{"compound": "Ag₂GaInSe₂Te₂", "space_group": "No. 5", "system": "(100) face, 15.6 Å film", "method": "GGA-PBEsol", "surface energy γ [J/m^2]": 0.5}
{"compound": "GaIrSc", "space_group": "No. 62", "method": "r2SCAN+SOC", "density of states within about 0.4 eV of the Fermi energy [states/eV per atom]": 0.502}
{"compound": "InNSr", "system": "(100) film, about 10 Å thick (on the ordered crystal's own axes), with Ag for the outermost In", "method": "r²SCAN", "density of states within about 0.2 eV of the Fermi energy [states/eV per atom]": 0.655}
{"compound": "CoMn₃", "space_group": "No. 225", "method": "GGA-PBEsol", "remark": "doubtful", "volume per atom [A^3/atom]": 11}
{"compound": "BiIn₂SbTe₆", "space_group": "No. 8", "system": "neutral Cu at an interstitial site, 30-atom cell, from the pure elements", "method": "PBEsol+D3(BJ)", "remark": "doubtful: it includes the strain energy of another functional's geometry", "formation energy [eV]": 0.3}
{"compound": "PtU", "space_group": "No. 63", "system": "(001) face, 4.0 Å film", "method": "GGA-PBEsol", "density of states within about 0.2 eV of the Fermi energy [states/eV per atom]": 3.033, "degree of spin polarisation around EF [%]": 59.63}
{"compound": "HfIn2", "space_group": "P4/mmm", "system": "neutral Hf interstitial, 24-atom cell", "method": "r²SCAN", "maximum atomic displacement in the host lattice [Å]": 0.221}
{"compound": "Mg3V2O8", "space_group": "Cmce", "system": "Sb substituting for Mg (site 2 of 2), 1 in 6", "method": "r²SCAN", "substitution energy E_sub [eV]": 6.2}
{"compound": "SSb₂SeTe", "space_group": "No. 1", "method": "rev-vdW-DF2", "calculated energy gap between occupied and unoccupied states [eV]": 0.102}
{"compound": "AcCsS₂", "space_group": "No. 160", "method": "mBEEF", "conduction-band effective mass [m_0]": 0.64}
{"compound": "TiFeIrGa", "space_group": "F-43m", "system": "Ru substituting for Ir, 1 in 8", "method": "r²SCAN", "substitution energy E_sub [eV]": 0.5}
{"compound": "Ta3Nb3W2C4", "space_group": "P3m1", "system": "Pb substituting for Ta (site 2 of 3), 1 in 12", "method": "HISS", "density of states within about 0.4 eV of the Fermi energy [states/eV per atom]": 0.269}
{"compound": "Co3LiGa2", "space_group": "P4/mmm", "method": "r2SCAN+rVV10", "net magnetic moment μ [Bohr magnetons per atom]": 0.5}
{"compound": "Ga₂In₂S₃Te", "space_group": "No. 156", "system": "Br incorporated on the S sublattice (site 1 of 3), 1 in 12", "method": "rVV10", "remark": "doubtful", "substitution energy E_sub [eV]": 0.5}
{"compound": "C₂Sn₂Ta₃Ti", "space_group": "No. 156", "system": "(11-20) face, 6.4 Å film", "method": "PET-OMat-S (machine-learned potential)", "surface energy γ [J/m^2]": 1.9}
{"compound": "Co₄Ir₄RhTi₃", "space_group": "No. 10", "method": "LDA", "calculated energy gap [eV]": 0.0}